Formula, System, Method, Remark, Average magnitude of the ⁷¹Ga quadrupole coupling constant C_Q over all Ga atoms [MHz], Mean absolute ⁷¹Ga quadrupolar coupling constant C_Q over the 17 sites coordinated by 4 O atoms [MHz], Mean absolute ⁷¹Ga quadrupolar coupling constant C_Q over the 5 sites coordinated by 5 O atoms [MHz]
InGaZnO4 with an amorphous structure, "24 Ga atoms, defect-free, melt-quenched sample 4", r2SCAN with semicore states, such values missed their lab check; a learned potential made the glass, 17.4, 19.1, 14.5